Computed values

formula	space group	case	method	remark	result
polar o-ZrO2 with 6.25% of the cations replaced by Pr and 1.56% of the O sites left vacant as compensation	-	zero external stress, one Zr30Pr2O63 SQS supercell, one domain, index 1 for the long axis and 3 for the polar axis, pointing along P relative to fluorite	r2SCAN+rVV10	not checked against measurements	second-order elastic constant C11 345 GPa; second-order elastic constant C22 357 GPa; second-order elastic constant C33 352 GPa; second-order elastic constant C23 119 GPa; second-order elastic constant C13 107 GPa; second-order elastic constant C12 136 GPa
reaction Ru(CH3C(CH2)CHC(CH2)CH2)(EtCp)* → Ru(EtCp)* + CH3C(CH2)CHC(CH2)CH2* on Ru(10-15)	-	-	harmonic transition-state theory on optB88-vdW//rev-vdW-DF2	the same calculation in rev-vdW-DF2 missed its lab check on barriers	decadic logarithm of the forward rate coefficient in s⁻¹ at 200 °C 11.4; decadic logarithm of the forward rate coefficient in s⁻¹ at 300 °C 11.7; decadic logarithm of the forward rate coefficient in s⁻¹ at 400 °C 11.8; log₁₀(k_−1/s⁻¹), reverse step, per site with θ = 1 for each reacting adsorbate, T = 300 °C 3.0
gas-phase dissociative ionization e⁻ + Te(OH)(OiPr) → Te(OiPr) + OH⁺ + 2 e⁻	-	-	PBE0-D3(BJ)//ωB97X-D3(BJ)	not checked against measurements	thermodynamic threshold (T = 0 K) 15.72 eV
Mn(OAc)(g) + e⁻ → Mn(g) + OAc⁻(g)	-	-	r2SCAN-D4//ωB97X-D3(BJ)	not checked against measurements	thermodynamic threshold (T = 0 K) 1.05 eV
clean Mo(110) surface	-	(diisopropylamino)silane adsorbed on a full inhibitor layer of aniline (bound by aniline → C6H6N* + ½ H2; 2.6 per nm²), 1.54 nm² of surface per supercell	rev-vdW-DF2//r2SCAN+rVV10	not checked against measurements	E_ads of the molecule (negative = bound) -0.53 eV
OH-terminated amorphous HfO2 (6.7 OH nm⁻²)	-	reaction O-H* + Hf(MeCp)2Me2 → O-Hf(MeCp)Me2* + MeCpH (Hf(MeCp)2Me2 = dimethylbis(methylcyclopentadienyl)hafnium) at a full inhibitor layer of (dimethylamino)trimethylsilane (bound by SiMe3(NMe2) + H* → SiC3H9* + C2H7N; 2.5 per nm²), surface cell area 1.19 nm², p = 10 Pa	transition-state theory on HSE06-D3(BJ)//r2SCAN+rVV10	not checked against measurements; from a constrained structure, not a true saddle; one patch of a glass that a learned potential made; the final products' energy is unknown; with estimated vibrations	log10 of the site-normalised net rate (s⁻¹) at 150 °C, parallel reactions not considered -38.3; log10 of the site-normalised net rate (s⁻¹) at 250 °C, parallel reactions not considered -31.5; log10 of the site-normalised net rate (s⁻¹) at 350 °C, parallel reactions not considered -26.8
gas-phase reaction Ag(hfac)(OH2) → Ag(hfac) + H2O	-	hfac: hexafluoroacetylacetonato	CCSD(T)//PBE0-D3(BJ)	not checked against measurements	BDE at 298 K 58.2 kJ mol⁻¹
the gas-phase ligand exchange GaF3 + Si2H6 → GaHF2 + SiH3SiH2F	-	-	CCSD(T)//ωB97X-D3(BJ)	not checked against measurements; its basis overbinds saddles with such heavy atoms, so the barrier is probably too low	singlet TS enthalpy relative to isolated reactants (T = 298 K) 9.1 kJ mol⁻¹
dissociative electron attachment to gas-phase InCl2 yielding Cl⁻ and InCl	-	-	r2SCAN-D4//ωB97X-D3(BJ)	not checked against measurements	thermodynamic threshold (T = 0 K) -1.52 eV
carbon	Fd-3m	ordered alloy with Ga on 1 of 16 C sites, electrically neutral F-43m cell of C15Ga, shear loading along [11-2] on (111), fully relaxed apart from the imposed shear	DFT-r2SCAN	not checked against measurements; earlier instabilities weren't tested	ideal shear strength (ISS) taken as the first peak in true stress 53.3 GPa; engineering shear strain at peak shear stress 22.8 %; solute-induced relative change in the ideal shear strength (ISS) of the host -45.4 %
argutite (germanium dioxide)	-	interstitial nitrogen atom (N_i), at the lowest point of the migration energy curve	DFT-HSE06	not checked against measurements	lowest principal value of the elastic dipole tensor for q = -1, E_F = E_VBM (positive = expansive) 9.7 eV; middle eigenvalue of the elastic dipole tensor, charge state -1, E_F at the valence band maximum (positive for lattice expansion) 16.0 eV; P_max(q = -1, E_F = E_VBM), largest eigenvalue of the elastic dipole tensor (positive = expansion) 35.8 eV
LaPd2Sb2	P4/nmm	relaxed using the r2SCAN functional	r2SCAN + SOC	-	G/A (ballistic) across (001) 0.240 ×10¹⁵ S/m²; G/A (ballistic) across (100) 0.384 ×10¹⁵ S/m²; G/A (ballistic) across (110) 0.373 ×10¹⁵ S/m²; G/A (ballistic) across (101) 0.373 ×10¹⁵ S/m²; G/A (ballistic) across (111) 0.365 ×10¹⁵ S/m²
reaction Ti(CH3NCH2)(N(CH3)2)2(Cp)* → Ti(N(CH3)2)2(Cp)* + CH3NCH2* on Si-terminated C54-TiSi2(111)	-	-	RPBE//rev-vdW-DF2	-	forward barrier E_a,fwd, referenced to the adsorbed reactant 1.88 eV
InGaZnO4 (R3m) with La on 25% of the In sites (3.1×10²¹ cm⁻³)	-	crystal with Ga and Zn in separate layers, periodic array of neutral dopants, at the undoped r2SCAN lattice, no spin-orbit coupling	DFT-r2SCAN	not checked against measurements	calculated intrinsic band gap of the host material 1.748 eV; calculated energy gap between the highest occupied and lowest unoccupied bands of the doped cell on the k-point mesh 2.073 eV
amorphous indium gallium oxide (3:1 In:Ga) with one O replaced by N	-	mean over sites, Fermi level at the conduction band minimum, against ½N2 and ½O2	DFT-r2SCAN	a learned potential made the glass; not checked against measurements, and a related check on crystals missed; a single hole may be bound too weakly	charged-state formation energy (q = 0) 4.71 eV
the gas-phase dissociative ionization e⁻ + ZrF4(NH3) → ZrF4⁺ + NH3 + 2 e⁻	-	-	r2SCAN-D4//ωB97X-D3(BJ)	not checked against measurements	thermodynamic threshold (T = 0 K) 14.40 eV
O-MoOCl3*-bearing amorphous SiO2 surface with 4.1 OH per nm², made by O-H* + MoOCl4 → O-MoOCl3* + HCl	-	reaction MoOCl3* + H2 → MoHCl3(OH)*, surface cell area 1.45 nm², p = 10 Pa	transition-state theory on r2SCAN+rVV10	not checked against measurements; one patch of a glass that a learned potential made; the slab has a lower form; with estimated vibrations	log10 of the first-order pre-exponential factor for reaction of the adsorbed species in s⁻¹ at 250 °C 9.0; log10 of the forward rate constant from the adsorbed state (s⁻¹) at 250 °C -11.4
gas-phase reaction TiCl2(OiPr)2 → TiCl(OiPr)2 + Cl	-	-	a collision-limit estimate on ωB97M-V//PBE0-D3(BJ)	not checked against measurements	log10 of an upper bound on the high-pressure rate constant in s⁻¹ at 200 °C -25.8; log10 of an upper bound on the high-pressure rate constant in s⁻¹ at 300 °C -18.2; log10 of an upper bound on the high-pressure rate constant in s⁻¹ at 400 °C -12.9
gaseous ReI5⁺	-	quartet, rearranged, cation of: rhenium pentaiodide	ωB97X-D3(BJ)	a ground state's spin is unsure	Re partial atomic charge (Hirshfeld) 0.17 e; Hirshfeld q_min(I) 0.09 e; most positive Hirshfeld charge on a single I atom 0.25 e; Hirshfeld atomic spin population of rhenium 1.40; lowest Hirshfeld spin population (N_α − N_β) on one I atom 0.12; maximum Hirshfeld spin population on a single I atom 0.61
the gas-phase dissociation SiMe3(SMe) → SiMe3 + SMe	-	-	CCSD(T)//ωB97X-D3(BJ)	not checked against measurements	dissociation energy at 0 K 3.87 eV
C/α-Al2O3(0001) (single adatom, clean surface)	-	-	DFT-PBEsol	the same calculation in r2SCAN+rVV10 missed its lab check on barriers	activation energy for adatom hopping along the easiest direction 1.118 eV
hydroxylated m-ZrO2(-111) with 4.5 bridging OH/nm²	-	reaction O-H* + Ru(EtCp)2 → O-Ru(EtCp)* + EtCpH (Ru(EtCp)2 = bis(ethylcyclopentadienyl)ruthenium) at a full inhibitor layer of ethanol (bound by EtOH + OH* → C2H5O* + H2O; 4.5 per nm²), less one molecule per cell,, surface cell area 1.33 nm², p = 10 Pa	transition-state theory on HSE06-D3(BJ)//r2SCAN+rVV10	not checked against measurements; with estimated vibrations	log10 of the site-normalised net rate (s⁻¹) at 150 °C, parallel reactions not considered -19.8; log10 of the site-normalised net rate (s⁻¹) at 250 °C, parallel reactions not considered -16.4; log10 of the site-normalised net rate (s⁻¹) at 350 °C, parallel reactions not considered -14.0
intermediate of the gas-phase ligand exchange WOCl4 + Al(N(CH3)2)3 → WO(N(CH3)2)Cl3 + Al(N(CH3)2)2Cl	-	singlet, both breaking and forming bonds present	r2SCAN-D4//ωB97X-D3(BJ) (ωB97X-V for some structures)	not checked against measurements	H_rel (298 K, separated reactants as zero) -143.5 kJ mol⁻¹
SrAl2H2	P-3m1	relaxed using the r2SCAN functional	DFT-PBEsol	-	G/A (ballistic) across (0001) 0.0703 ×10¹⁵ S/m²; G/A (ballistic) across (10-10) 0.0854 ×10¹⁵ S/m²; G/A (ballistic) across (11-20) 0.0850 ×10¹⁵ S/m²; G/A (ballistic) across (10-11) 0.0794 ×10¹⁵ S/m²